Q: What does r2SCAN give for NiAs-type TiSe (P63/mmc)?
A: The wavenumber of the most intense Raman band is 166 1/cm.

Task: estimate the r2SCAN result for Ag2BeGeS4 (I-4).
Answer: wavenumber of the most intense Raman band 362 1/cm, percent area of the most intense Raman band 49, scattering efficiency of the strongest Raman-active phonon 4400 ×10⁻⁹ per cm per sr, summed Raman efficiency ΣS_i (all peaks) 8900 ×10⁻⁹ per cm per sr and ⟨ε∞⟩ 6.46

Task: estimate the r2SCAN result for GaReSi (P4/nmm).
Answer: wavenumber of the most intense Raman band 448 1/cm, percent area of the most intense Raman band 68, scattering efficiency of the strongest Raman-active phonon 4400 ×10⁻⁹ per cm per sr, summed Raman efficiency ΣS_i (all peaks) 6600 ×10⁻⁹ per cm per sr and ⟨ε∞⟩ 19.51

Q: What does r2SCAN give for HSeY (P-6m2)?
A: The wavenumber of the most intense Raman band is 183 1/cm, the percent area of the most intense Raman band is 97, the scattering efficiency of the strongest Raman-active phonon is 150 ×10⁻⁹ per cm per sr, the summed Raman efficiency ΣS_i (all peaks) is 160 ×10⁻⁹ per cm per sr and the ⟨ε∞⟩ is 7.81.